Simulation summary

crystal, system, theory, remark, isotropic ²⁹Si hyperfine coupling a [MHz], axial ²⁹Si hyperfine coupling b (A∥ = a + 2b) [MHz]
diamond cubic silicon, "Bi(Si)-Au(Si), charge +1, spin 3/2, about C3v symmetry, nucleus: Si with 3 Si at 2.34 Å and 1 Bi at 2.62 Å, 4.41 Å from the atom with the most spin, mean of 3 alike", HSE06 hybrid DFT, the ground state is unsure; the isotropic part lacks core polarization, -1.10, -2.43